the lutetium disilicate (110) surface (C2/m) (slab thickness = 5.3 Å) was studied in MACE-MPA-0 (machine-learned potential), where its surface energy per unit area equals 1.16 J m⁻². Within MACE-MPA-0 (machine-learned potential), the Ag₂HgSiTe₄ (100) surface (I4̄2m) (slab thickness = 15.5 Å) is found to have a surface energy per unit area of 0.33 J m⁻². Within DFT-PBEsol, the (001) surface of alpha-NaVO3 (C2/c) (8.3 Å film) is found to have a surface energy per unit area of 0.42 J m⁻². The (110) surface of L10 NiPt (P4/mmm) (3.8 Å film) was studied in PET-OMat-S (machine-learned potential), where its surface energy per unit area equals 2.09 J m⁻².